Calculated properties

| compound | system | functional | remark | result |
|---|---|---|---|---|
| a-SiO2 with an OH site density of 4.1 sites/nm² | reaction O-H* + MoF6 → O-MoF5* + HF at a full inhibitor layer of (dimethylamino)trimethylsilane (bound by SiMe3(NMe2) + H* → SiC3H9* + C2H7N; 2.8 per nm²), less one molecule per cell,, lateral cell area: 1.45 nm² | optB88-vdW//r2SCAN+rVV10 | not checked against measurements; one patch of a glass that a learned potential made; the slab has a lower form | transition-state energy (relative to the separated reactants) 0.60 eV; activation barrier (from the adsorbed state) 1.12 eV; reaction energy (from the separated reactants to the adsorbed products) -0.23 eV; reaction energy (from the separated reactants to the separated products) 0.10 eV |
| amorphous InGaZnO4 | O atom (bonded to 1 In and 3 Zn at 1.91 to 2.13 Å), melt-quench model no. 1, without defects | r2SCAN with semicore states | such values missed their lab check; a learned potential made the glass | quadrupole coupling C_Q of ¹⁷O -1.21 MHz |